Simulation summary

Within r2SCAN, Fe4HfSi3 (iron hafnium silicide) (P4/mmm, no. 123) is found to have a frequency of the lowest Γ-point optical mode (negative values denote imaginary frequencies) of 183.7 cm⁻¹.
ordered AlP0.5Sb0.5 (P3m1, no. 156) (biaxially strained by +3% in the (0001) plane) was studied in PBEsol, where its frequency of the lowest Γ-point optical mode (negative values denote imaginary frequencies) equals 66.57 cm⁻¹.
Within PBEsol, Ca2AuBi (Fm-3m) (-0.75% biaxial strain in the (001) plane) is found to have a frequency of the lowest Γ-point optical mode (negative values denote imaginary frequencies) of 35.33 cm⁻¹.
Ba4P2ClBr (P2/m, no. 10) was studied in r2SCAN+D3(BJ)-ATM, where its frequency of the lowest Γ-point optical mode (negative values denote imaginary frequencies) equals 52.35 cm⁻¹, its ε∞ (isotropic average) equals 5.074 and its static refractive index n(0) averaged over directions equals 2.253.